First-principles data

HSE06 predicts that interstitial H in amorphous In-Sn oxide (In:Sn = 9:1) (remark: a learned potential made the glass; not checked against measurements; the RPA puts such levels lower in energy) has a standard deviation among samples of the +1/-1 charge-state transition level, taking the energetically most favourable site for each charge and only hydridic H at charge -1 of 0.12 eV.